DFT results

With RPBE, we obtain for the Σ17(334)[1-10] symmetric tilt grain boundary of fcc iridium (remark: the same calculation in r2SCAN missed its lab check) a grain boundary energy of 1.298 J/m².
Calculations on the polar Pca2₁ phase of Hf0.5Zr0.5O2 with 6.25 cat.% Ti ((111) film, +1% biaxial strain, one Hf15Zr15Ti2O64 SQS) with HSE06 on r²SCAN+rVV10 geometries (remark: not checked against measurements) yield a theoretical band gap (counting any defect levels) of 4.67 eV.
With PBEsol ΔSCF on r²SCAN geometries, we obtain for a pair made of substitutional Ta on the Sn site and a vacant Sn site in tetragonal rutile SnO2 (charge -3, atom: O with 1 Ta at 1.83 Å and 1 Sn at 1.99 Å, 1.8 Å from the defect) (remark: such values missed their lab check) a core-level O 1s binding-energy shift (relative to the perfect crystal) of -1.47 eV.
Calculations on bis(ethylcyclopentadienyl)ruthenium adsorbed on a full inhibitor layer of 1,3-dimethylimidazol-2-ylidene (bound by IMe + H* → C5H9N2*; 0.7 per nm²) on amorphous SiO2 with 4.1 OH per nm² (1.45 nm² cell, gas at 10 Pa) with transition-state theory on r²SCAN+rVV10 (remark: not checked against measurements; one patch of a glass that a learned potential made; the slab has a lower form; with estimated vibrations) yield a log10 of the equilibrium fractional coverage by the intact molecule, ignoring reactions (250 °C) of -4.4.
With transition-state theory on optB88-vdW//r²SCAN+rVV10, we obtain for the reaction MoCp2H2 → MoH(C5H5)2* + H* (MoCp2H2 = bis(cyclopentadienyl)dihydridomolybdenum) at a full inhibitor layer of acetic acid (bound by AcOH → C2H3O2* + ½ H2; 7.4 per nm²), less one molecule per cell, on bare tungsten(110) (1.48 nm² supercell, gas pressure 10 Pa) (remark: not checked against measurements; from a constrained structure, not a true saddle; its electronic state is in doubt; the final products' energy is unknown; the inhibitors move aside, over an unknown barrier; with estimated vibrations) a log10 of the net rate per site in s⁻¹, ignoring competing reactions (150 °C) of -34.1, a log10 of the net rate per site in s⁻¹, ignoring competing reactions (250 °C) of -27.7 and a log10 of the net rate per site in s⁻¹, ignoring competing reactions (350 °C) of -23.4.
With ωB97M-V//ωB97X-D3(BJ), we obtain for the gas-phase electron-impact dissociative ionization TaF2Cl3 + e⁻ → Cl⁺ + TaF2Cl2 + 2e⁻ (remark: not checked against measurements) a thermochemical threshold energy at 0 K of 16.92 eV.
Calculations on pyrrole adsorbed on Si(100)-(2×1), with one Cl on each dimer atom (coverage 0.85 per nm², intact) with r²SCAN+rVV10 (remark: not checked against measurements) yield an adsorption energy (negative if bound) of -0.30 eV.
Calculations on methoxytrimethylsilane adsorbed on bare copper(111) (0.88 nm² periodic slab model) with r²SCAN+rVV10 yield a change in the cell's dipole moment on adsorption (positive if its positive end points outward) of 0.55 e Å, a change in work function on adsorption of -1.12 eV, a zero-point correction to the adsorption energy of -0.01 eV and a harmonic entropy of adsorption (250 °C, 1 bar) of -173 J/(mol K).